amorphous In-Ga-Zn-O (In:Ga:Zn = 3:2:1), O atom (neighbours Zn at 2.01 Å (which has 4 O), In at 2.14 Å (6 O), In at 2.16 Å (5 O), Ga at 2.32 Å (4 O); 2.41 Å from the defect) at an O vacancy (charge +1; the missing O was bonded to 1 In, 1 Ga and 2 Zn; nearest metals Ga at 1.9 Å, Zn at 2.2 Å, Zn at 2.2 Å, In at 2.4 Å and In at 3.5 Å) / HSE06 on r²SCAN geometries (remark: a learned potential made the glass; it may ionize in a larger cell; this form is never the stable one in HSE06) / integrated s spin density within the atom's PAW sphere: 0.010 electrons / p contribution to the atom's net spin in its projector augmented-wave (PAW) sphere: 0.083 electrons
amorphous In-Ga-Zn-O (In:Ga:Zn = 2:1:1), In atom (bonded to 5 O; 3.66 Å from the defect) at an O vacancy holding one H (charge -1; as H on metal; the missing O was bonded to 1 In and 2 Ga; nearest metals Ga at 1.8 Å, In at 2.1 Å, Ga at 2.7 Å, In at 3.2 Å and Zn at 3.3 Å) / HSE06 on r²SCAN geometries (remark: such values missed their lab check, which had only other elements; a learned potential made the glass; it may ionize in a larger cell; metals trap two of the electrons, and in HSE06 such forms are almost never as stable as charge +1; includes a lasting rearrangement of the glass) / ¹¹⁵In quadrupolar coupling constant C_Q: 296 MHz
wurtzite-type GaN with magnesium substituted on 8.33% and niobium on 4.17% of the cation sites, stress-free, one quasi-random Ga42Mg4Nb2N48 cell, uniform polarization reversal through the layered hexagonal structure / r2SCAN (remark: the same calculation in r2SCAN+rVV10 missed its lab check; real films switch at far lower fields) / intrinsic coercive field from the maximum slope of the switching path, forward: 33.6 MV/cm / intrinsic coercive field from the maximum slope of the switching path, backward: 34.5 MV/cm
single Au atom on a freestanding h-BN sheet, one layer thick, with one N atom removed / HSE06+rVV10 on r²SCAN+rVV10 geometries (remark: the same calculation in r2SCAN+rVV10 missed its lab check) / −ΔE_ads at the most stable site, relative to the free atom: 3.36 eV / E_TS (through-sheet penetration, free atom = 0): 0.18 eV / energy of the most strongly bound site measured from the adatom state on the pristine sheet: -3.04 eV / saddle-point energy for permeation through the sheet, relative to an adatom on the pristine sheet: 0.51 eV
Ga2O3 in the amorphous phase, O atom (neighbours Ga at 1.86 Å (which has 4 O), Ga at 2.01 Å (4 O), Ga at 2.05 Å (5 O), Ga at 2.29 Å (4 O); 2.35 Å from the defect) at an O vacancy holding one H (charge 0; as H on metal; the missing O was bonded to 3 Ga; nearest metals Ga at 1.7 Å, Ga at 1.9 Å, Ga at 2.1 Å, Ga at 2.8 Å and Ga at 3.1 Å) / HSE06 on r²SCAN geometries (remark: not checked against measurements; a learned potential made the glass; this form is never the stable one in HSE06) / one-third of the trace of the ¹⁷O hyperfine tensor: -218 MHz / smallest-magnitude principal component of the oxygen-17 hyperfine interaction: -201 MHz / principal ¹⁷O hyperfine coupling constant of intermediate magnitude: -203 MHz / ¹⁷O hyperfine tensor eigenvalue of greatest magnitude: -251 MHz
gas-phase abstraction pathway from SiHCl3 + CF3 to SiCl3 + CHF3 / CCSD(T)//ωB97X-D3(BJ) / reaction enthalpy ΔH_r (298 K): -58.1 kJ mol⁻¹
elementary step HCN* + * → CH* + N* on RuAl(100) with Al termination / harmonic transition-state theory on RPBE//rev-vdW-DF2 / log₁₀ of the forward rate constant k_f (s⁻¹) at 200 °C: -4.0 / log₁₀ of the forward rate constant k_f (s⁻¹) at 300 °C: -0.9 / log₁₀ of the forward rate constant k_f (s⁻¹) at 400 °C: 1.3 / base-10 logarithm of the per-site reverse rate constant in s⁻¹ at 300 °C and unit coverages: -0.5 / log10 of the reaction probability per gas-surface collision at 300 °C: -11.6
water-solvated [Ag(CN)(H2O)2] complex, distorted T-shaped, singlet, ligand bound by 1 C; ligand, in any protonation state: cyanide / B3LYP-D4/C-PCM with no outer waters / oxygen–hydrogen bond length for the most positive hydrogen: 0.971 Å / zero-point vibrational energy: 142.3 kJ mol⁻¹ / ligancy of Ag: 3